First-principles data

## hexagonal SrHgSi (P6_3/mmc, no. 194)
r²SCAN+rVV10 results
shear modulus μ: 37 GPa
modulus of elasticity in tension: 90 GPa

## orthorhombic KLi4Eu2Sb4 (Immm, no. 71)
r²SCAN results
shear modulus μ: 23.7 GPa
modulus of elasticity in tension: 56 GPa

## hexagonal LaAuSb (P6_3/mmc, no. 194)
r²SCAN results
shear modulus μ: 36 GPa
modulus of elasticity in tension: 93 GPa

## Tc2RuPd (P63/mmc)
r²SCAN results
shear modulus μ: 113 GPa
modulus of elasticity in tension: 299 GPa

## tetragonal ScAl2Si (P4/nmm, no. 129)
GGA-PBE results
shear modulus μ: 68 GPa
modulus of elasticity in tension: 163 GPa

## orthorhombic NbNiB (Cmcm, no. 63)
GGA-PBE results
shear modulus μ: 141 GPa
modulus of elasticity in tension: 354 GPa

## hexagonal Ti2B2Sb (P-6m2, no. 187)
GGA-PBE results
shear modulus μ: 85 GPa
modulus of elasticity in tension: 217 GPa

## tetragonal Ta4CoSi (P4/mcc, no. 124)
r²SCAN results
shear modulus μ: 135 GPa
modulus of elasticity in tension: 339 GPa

## AgInTe2 (Pmc21)
r²SCAN+rVV10 results
shear modulus μ: 13 GPa
modulus of elasticity in tension: 36 GPa

## tetragonal iron uranate (I4_1/amd, no. 141)
r²SCAN+U results
shear modulus μ: 55 GPa
modulus of elasticity in tension: 151 GPa

## Ta2V3B4P3 (P-6m2)
r²SCAN results
shear modulus μ: 183 GPa
modulus of elasticity in tension: 438 GPa

## rhombohedral LuTaCS (R3m, no. 160)
GGA-PBE results
shear modulus μ: 121 GPa
modulus of elasticity in tension: 292 GPa

## tetragonal Lu3UN4 (I4/mmm, no. 139)
r²SCAN results
shear modulus μ: 130 GPa
modulus of elasticity in tension: 315 GPa

## tetragonal ScNi2Si2 (I4/mmm, no. 139)
r²SCAN results
shear modulus μ: 67.9 GPa
modulus of elasticity in tension: 178 GPa

## nitratine (sodium nitrate)
r²SCAN results
shear modulus μ: 15.6 GPa
modulus of elasticity in tension: 40 GPa
lab value: shear modulus = 12 GPa (nitratine, single crystal, 298 K, isotropic average)

## tetragonal YBe2Si2 (I4/mmm, no. 139), spin-unpolarized
r²SCAN results
shear modulus μ: 22 GPa
modulus of elasticity in tension: 60 GPa

## cubic Pd3CuSn8 (Pm-3m, no. 221)
r²SCAN results
shear modulus μ: 20 GPa
modulus of elasticity in tension: 55 GPa

## Cs3GaF6 (C2/m)
r²SCAN+rVV10 results
shear modulus μ: 7 GPa
modulus of elasticity in tension: 19 GPa

## monoclinic NaAuTe4 (P2/c, no. 13)
r²SCAN+rVV10 results
shear modulus μ: 9 GPa
modulus of elasticity in tension: 23 GPa

## monoclinic Ba2H2B2O5(OH)2 (C2, no. 5)
r²SCAN+rVV10 results
shear modulus μ: 40 GPa
modulus of elasticity in tension: 100 GPa

## tetragonal AlCrWO6 (P4_2nm, no. 102)
r²SCAN+U results
shear modulus μ: 129 GPa
modulus of elasticity in tension: 328 GPa

## cubic CdSeS (P2_13, no. 198)
r²SCAN results
shear modulus μ: 24 GPa
modulus of elasticity in tension: 63 GPa

## MgSn7 (Fm-3m)
GGA-PBE results
shear modulus μ: 7 GPa
modulus of elasticity in tension: 21 GPa

## LaRh2P2 (P4/nmm)
r²SCAN results
shear modulus μ: 73 GPa
modulus of elasticity in tension: 190 GPa